Simulation summary

| Crystal | Space group | Method | Remark | Result |
|---|---|---|---|---|
| tetragonal Li₄Fe₄N₅ | #119 | DFT (r2SCAN) | - | volume 9.7 Å³ per atom |
| Mg4NiO5 | R-3m | r2SCAN+U | - | density 4.23 g/cm³; energy above competing phases 10 meV/atom |
| orthorhombic Rb₂NaNiO₃ | #38 | DFT (r2SCAN) | - | density 3.95 g/cm³; energy above competing phases 114 meV/atom; cohesive energy 3.46 eV/atom |
| tetragonal URhPtGaSi | #129 | DFT (r2SCAN) | - | density 11.98 g/cm³; energy above competing phases -43 meV/atom; cohesive energy 5.76 eV/atom; states at Fermi level 0.58 per eV per atom |
| monoclinic Ba₇Ta₆S₂₁ | #15 | DFT (r2SCAN) | - | volume 24.6 Å³ per atom |
| orthorhombic K₂NiS₂ | #71 | DFT (r2SCAN) | - | electronic permittivity by r2SCAN 5.12 |
| Nb4N5 | I4/m | r2SCAN+rVV10 | - | net moment 0.00 μB per atom |
| triclinic Ba₂ZnB₆O₁₂ | #2 | G0W0 with the Bethe-Salpeter equation (from r2SCAN) | estimated for the indirect exciton, with the direct one at 6.92 eV | calculated optical gap by G0W0 and the Bethe-Salpeter equation 6.60 eV |
| tetragonal Y₂O₂BrCl | #99 | DFT (r2SCAN) | - | bulk modulus 34 GPa |
| monoclinic Ti₂NbMo₂Sb₄ | #12 | DFT (r2SCAN) | - | density 7.80 g/cm³; energy above competing phases 63 meV/atom; cohesive energy 4.43 eV/atom; states at Fermi level 0.63 per eV per atom |
| orthorhombic Cs₂MnGeF₆ | #38 | r2SCAN+rVV10 | - | net moment 0.00 μB per atom |
| monoclinic TlSc₂F₇ | #12 | r2SCAN+rVV10 | - | shear modulus 15 GPa; Young's modulus 36 GPa |
| orthorhombic YPt₂Si | #62 | DFT (r2SCAN) | - | volume 17.4 Å³ per atom |
| monoclinic K₂CuNiCl₆ | #14 | a study of an altermagnet's splitting in HSE06 (with r2SCAN+rVV10's k-mesh correction) | from a coarse k-mesh | mean altermagnetic splitting in HSE06 0.031 eV |
| rhombohedral Rb₃P₇ | #161 | hybrid DFT (HSE06) | - | calculated least direct gap 3.04 eV; density 2.39 g/cm³; energy above competing phases 8 meV/atom |
| AgAlSiTe4 | I-4 | hybrid DFT (HSE06) | - | calculated least direct gap 2.41 eV |